Crystal	Space group	Functional	Result
Cs$_2$SiSe$_3$	C2/m	r2SCAN+rVV10	elastic constant C$_{44}$ 5.2 GPa; elastic constant C$_{55}$ 10.0 GPa; elastic constant C$_{66}$ 2.4 GPa; elastic constant C$_{15}$ 6.8 GPa; elastic constant C$_{25}$ 0.1 GPa; elastic constant C$_{35}$ -0.5 GPa
Y2Cu4InGa3	P-4m2	r²SCAN	elastic constant C$_{11}$ 158 GPa; elastic constant C$_{12}$ 57.1 GPa; elastic constant C$_{13}$ 81.4 GPa; elastic constant C$_{33}$ 147 GPa; elastic constant C$_{44}$ 41.5 GPa; elastic constant C$_{66}$ 40.3 GPa
Sr$_2$Cr$_2$O$_7$	C2/m	r2SCAN+U	elastic constant C$_{46}$ 22.4 GPa
Li$_{16}$Ta$_2$ON$_8$	R$\bar{3}$	r²SCAN	elastic constant C$_{15}$ 21.4 GPa
AuN₂Te	P1̄, no. 2	r2SCAN+rVV10	elastic constant C$_{45}$ 0.8 GPa; elastic constant C$_{46}$ -0.6 GPa; elastic constant C$_{56}$ -0.8 GPa
InTaO4	C2/m	r²SCAN	elastic constant C$_{46}$ 3.4 GPa
Na$_4$GeSe$_4$·14H$_2$O	C2	r2SCAN+rVV10	elastic constant C$_{46}$ -0.2 GPa
Zr2GaAl2	Fdd2	r²SCAN	elastic constant C$_{11}$ 243 GPa; elastic constant C$_{12}$ 51.9 GPa; elastic constant C$_{13}$ 51.8 GPa; elastic constant C$_{22}$ 229 GPa; elastic constant C$_{23}$ 79.0 GPa; elastic constant C$_{33}$ 209 GPa